DFT results

Task: estimate the GGA-PBEsol result for NaH (Fm-3m).
Answer: hole eff. mass (directional harmonic avg.) 1.409 m_0, Hill-averaged shear modulus G_H 20.44 GPa, E_VRH 47.82 GPa, C11 47.81 GPa and C12 12.30 GPa

Task: estimate the WC result for c-boron arsenide (-1.2% (111) biaxial strain).
Answer: hole eff. mass (directional harmonic avg.) 0.233 m_0

Q: What does GGA-PBE give for ScGaN2 (R-3m) (on the lattice of ScInN2)?
A: The hole eff. mass (directional harmonic avg.) is 0.604 m_0.

Q: What does GFN1-xTB (tight binding) give for wurtzite germanium carbide (P63mc) (at a pressure of 3 GPa)?
A: The hole eff. mass (directional harmonic avg.) is 0.596 m_0.

Q: What does r²SCAN give for GaAl2AsSb2 (Cm)?
A: The hole eff. mass (directional harmonic avg.) is 0.183 m_0.

Q: What does GGA-PBE give for trigonal InScN2 (P3m1) (remark: doubtful)?
A: The hole eff. mass (directional harmonic avg.) is 0.587 m_0.

Q: What does GGA-PBE give for tetragonal Zn2CdSSe2 (I-4m2)?
A: The hole eff. mass (directional harmonic avg.) is 0.237 m_0, the Hill-averaged shear modulus G_H is 23.21 GPa, the E_VRH is 61.23 GPa, the C11 is 93.43 GPa and the C12 is 27.56 GPa.

Q: What does DFT-LDA give for Zr2N2S (P-3m1) (+2% biaxial strain in the (0001) plane, other dimensions held)?
A: The hole eff. mass (directional harmonic avg.) is 0.430 m_0.

Task: estimate the SCAN result for tetragonal Ga2ScYN4 (P4mm) (lattice fixed to that of YScIn2N4).
Answer: hole eff. mass (directional harmonic avg.) 0.301 m_0

Q: What does SCAN give for cubic Cs2GeH6 (Fm-3m)?
A: The hole eff. mass (directional harmonic avg.) is 1.572 m_0.

Q: What does GGA-PBEsol give for Ca4TeS3 (Pm-3m)?
A: The hole eff. mass (directional harmonic avg.) is 0.385 m_0, the Hill-averaged shear modulus G_H is 35.60 GPa, the E_VRH is 87.46 GPa, the maximum zone-centre phonon frequency ω_max of the modelled cell is 276.3 cm^-1, the enthalpy of mixing ΔH_mix from the Fm-3m end members CaS and CaTe is 96.36 meV per atom and the polycrystalline Poisson's ratio ν (Hill average) is 0.228.

Q: What does GGA-PBE give for rhombohedral MgCN2 (magnesium cyanamide) (R-3m) (+1.2% (0001) biaxial strain)?
A: The hole eff. mass (directional harmonic avg.) is 1.270 m_0, the total energy per atom referenced to zero strain is 1.639 meV per atom and the direction-averaged in-plane stress σ_ip (positive for tension) is 1.851 GPa.

Task: estimate the PBE+D3(BJ) result for zincblende zinc oxide (+2.4% [110] uniaxial strain).
Answer: hole eff. mass (directional harmonic avg.) 0.329 m_0, total energy per atom referenced to zero strain 2.152 meV per atom and σ_uniaxial (tensile > 0) 2.470 GPa
As measured, unstrained ZnO (wurtzite, P63mc) has a hole mass of 0.59 m_e (single value).

Task: estimate the GGA-PBEsol result for magnesium aluminate spinel (Fd-3m).
Answer: hole eff. mass (directional harmonic avg.) 2.615 m_0

Q: What does PBEsol+D3(BJ) give for orthorhombic AlInPAs (Pmm2) (-0.5% (001) biaxial strain)?
A: The hole eff. mass (directional harmonic avg.) is 0.175 m_0.

Q: What does vdW-DF2 give for double perovskite barium magnesium tungstate (remark: doubtful)?
A: The hole eff. mass (directional harmonic avg.) is 1.611 m_0.

Task: estimate the GGA-PBE result for tetragonal HgMgS2 (P-4m2) (+2% equibiaxial strain in (001), other strain components zero).
Answer: hole eff. mass (directional harmonic avg.) 0.347 m_0, total energy per atom referenced to zero strain 6.674 meV per atom and direction-averaged in-plane stress σ_ip (positive for tension) 2.119 GPa

Task: estimate the optB88-vdW result for tetragonal Al2InN3 (I-4m2) (-1.5% (001) biaxial strain) (remark: doubtful).
Answer: hole eff. mass (directional harmonic avg.) 0.522 m_0

Q: What does PBE+D3(BJ) give for rhombohedral CdGeN2 (cadmium germanium nitride) (R-3m) (lattice fixed to that of ZnGeN2)?
A: The hole eff. mass (directional harmonic avg.) is 0.552 m_0.

Q: What does GGA-PBEsol give for 3C-gallium phosphide (+1.5% equibiaxial strain in (001), other strain components zero)?
A: The hole eff. mass (directional harmonic avg.) is 0.190 m_0, the total energy per atom referenced to zero strain is 5.193 meV per atom and the direction-averaged in-plane stress σ_ip (positive for tension) is 2.727 GPa.
In experiments on unstrained GaP (F-43m), the hole mass is 0.6 m_e (weighted average).

Q: What does RPBE give for BN (F-43m) (+2% biaxial strain in the (001) plane, other dimensions held)?
A: The hole eff. mass (directional harmonic avg.) is 0.522 m_0, the total energy per atom referenced to zero strain is 13.84 meV per atom and the direction-averaged in-plane stress σ_ip (positive for tension) is 17.47 GPa.

Q: What does GGA-PBEsol give for rhombohedral GeSe (R3m) (remark: doubtful: the gap is so narrow that the bands may be inverted)?
A: The hole eff. mass (directional harmonic avg.) is 0.241 m_0.

Q: What does r²SCAN give for tetragonal SnSiO4 (I-4) (remark: doubtful)?
A: The hole eff. mass (directional harmonic avg.) is 4.636 m_0.

Task: estimate the r²SCAN result for O3-NaScO2 (R-3m).
Answer: hole eff. mass (directional harmonic avg.) 1.028 m_0